Computed values

Crystal	Case	Theory	Remark	Result
SiOCH model surface of methylated a-SiO2 (2.8 Si-CH3/nm², 1.4 OH/nm²)	reaction C-H* + RuO4 → C-(RuO4·H)* at a full inhibitor layer of butanoic acid (bound by nPrCOOH + OH* → C4H7O2* + H2O; 0.7 per nm²), 1.45 nm² supercell, gas pressure 10 Pa	transition-state theory on r2SCAN+rVV10	not checked against measurements; one patch of a glass that a learned potential made; the slab may have a lower form; with estimated vibrations	common logarithm of the net per-site reaction rate in s⁻¹ at 150 °C, competition from other reactions ignored -9.1; common logarithm of the net per-site reaction rate in s⁻¹ at 250 °C, competition from other reactions ignored -7.3; common logarithm of the net per-site reaction rate in s⁻¹ at 350 °C, competition from other reactions ignored -6.6
Σ5 (210)[001] symmetric tilt grain boundary in diamond-cubic Si	-	PBEsol	not checked against measurements	σ_GB (grain boundary energy) 0.338 J m-2
amorphous InGaZnO4 of low density (5.53 g/cm³)	O atom (bonded to 2 In, 1 Ga and 1 Zn; 3.68 Å from the defect) at interstitial H (charge +1; as a hydroxyl; nearest metals Zn at 2.3 Å, Ga at 2.5 Å, In at 2.6 Å, Zn at 2.8 Å and In at 2.9 Å)	LAK on r2SCAN geometries	such values missed their lab check; a learned potential made the glass	¹⁷O quadrupolar coupling constant C_Q -3.06 MHz
Si (Fd-3m) with As on 1.56% of the Si sites (7.7×10²⁰ cm⁻³)	periodic array of neutral dopants, at the undoped r2SCAN lattice, no spin-orbit coupling	r2SCAN	not checked against measurements	carrier group velocity at the Fermi surface divided by that of the pristine host band, corrected for the array's zone folding 0.98; retained spectral weight (unfolded band, Fermi surface) 82 %; projection of the band onto As atoms at the Fermi surface 5.7 %; contribution of the replaced host atom to the band at the Fermi surface before doping 1.6 %
Si30C10O55H30 model of organosilicate glass (SiCOH) with a methyl-to-silicon ratio of 1:3	one NH3 molecule, saddle point at a single cell's diffusion bottleneck, whose center is 1.25 Å from the closest atom of the guest-free glass, closest contact d(H–O) = 2.10 Å	r2SCAN+rVV10	the glass is a bond-switching model; a lower path may be missing	highest harmonic frequency of the guest (host atoms fixed) 3590 cm-1; harmonic vibrational frequency of the guest's 2nd highest mode with the glass atoms frozen 3560 cm-1; harmonic wavenumber ν̃ of the 3rd highest guest mode in a rigid glass matrix 3440 cm-1; 4th highest harmonic normal-mode frequency of the gas species with the glass network fixed 1650 cm-1; 5th highest harmonic normal-mode frequency of the gas species with the glass network fixed 1620 cm-1; 6th highest harmonic normal-mode frequency of the gas species with the glass network fixed 1060 cm-1
gaseous Ti(CH3N(CH3)NH)Br3	-	ωB97X-D3(BJ)	-	μ 6.50 D
cubic indium sesquioxide	N(O), charge +3, spin 1, about C1 symmetry, nucleus: O with 4 In at 2.06 to 2.30 Å, 3.22 Å from the atom with the most spin	PBEsol on HSE06 geometries	-	¹⁷O hyperfine coupling (A_xx + A_yy + A_zz)/3 -1.97 MHz; ¹⁷O dipolar hyperfine coupling T (A∥ = a_iso + 2T) -2.37 MHz; ¹⁷O C_Q -1.59 MHz; N↑ − N↓ in the atom's Voronoi cell 0.028 electrons
gaseous GeHFCl	name: chlorofluorogermyl radical	ωB97X-D3(BJ)	-	Ge–H distance 1.553 Å; Ge–F distance 1.740 Å; Ge–Cl distance 2.141 Å; ∠Cl–Ge–F 105 °; ∠Cl–Ge–H 109 °; ∠F–Ge–H 106 °